compound & symmetry & system & functional & remark & specific surface energy [J m-2] \\
\hline
Zr₂N₂O (1 0 1) surface & I4/mmm & film thickness 7.5 Å & GAM & doubtful: it includes the strain energy of another functional's geometry & 0.83 \\
MoO2 & Fm-3m & (111) surface, 8.5 Å film & LDA & doubtful: it includes the strain energy of another functional's geometry & 1.55 \\
Mg₄Pd₅Bi (1 0 1) surface & P4/mmm & film thickness 9.5 Å & TM & doubtful: it includes the strain energy of another functional's geometry & 1.56 \\
UAg₂Tl₂Se₄ (0 1 0) surface & C2/m & film thickness 6.3 Å & PET-OMat-S (machine-learned potential) & - & 0.39 \\
AcCN2F & P21/m & (010) surface, 10.3 Å film & r2SCAN & - & 0.78 \\
Tl2ZrF6 & P-3m1 & (10-10) surface, 5.3 Å film & PET-OMAD-S (machine-learned potential) & - & 0.14 \\
β-SrHN (0 1 0) surface & - & film thickness 3.9 Å & r2SCAN & - & 0.63 \\
Ga2AlN2P & Imm2 & (100) surface, 6.8 Å film & GAM & doubtful: it includes the strain energy of another functional's geometry & 0.83 \\